Simulation summary

Compound  Symmetry  Method  Result
Tl3AlS3  P21/c, no. 14  r2SCAN+rVV10  zz component of the Al electric-field-gradient tensor in its principal axis system -1.40 ×10²¹ V/m²; quadrupole asymmetry parameter for aluminum 0.83; magnitude of e²qQ/h at the Al site 4.96 MHz; position of the highest-frequency peak in the aluminum NQR spectrum 1.35 MHz
MgGa4S7  Pmn21, no. 31  r2SCAN meta-GGA  zz component of the Mg electric-field-gradient tensor in its principal axis system -0.45 ×10²¹ V/m²; quadrupole asymmetry parameter for magnesium 0.34; magnitude of e²qQ/h at the Mg site 2.18 MHz; position of the highest-frequency peak in the magnesium NQR spectrum 0.641 MHz
C8H14N4O4S2Zn  C2/c, no. 15  r2SCAN+rVV10  zz component of the Zn electric-field-gradient tensor in its principal axis system 3.09 ×10²¹ V/m²; quadrupole asymmetry parameter for zinc 0.49; magnitude of e²qQ/h at the Zn site 9.10 MHz; position of the highest-frequency peak in the zinc NQR spectrum 2.62 MHz; zz component of the S electric-field-gradient tensor in its principal axis system 21.4 ×10²¹ V/m²; quadrupole asymmetry parameter for sulfur 0.43
Mg6AuIn  P4/mmm  r2SCAN meta-GGA  zz component of the In electric-field-gradient tensor in its principal axis system 3.07 ×10²¹ V/m²; quadrupole asymmetry parameter for indium 0.00; magnitude of e²qQ/h at the In site 57.3 MHz; position of the highest-frequency peak in the indium NQR spectrum 9.56 MHz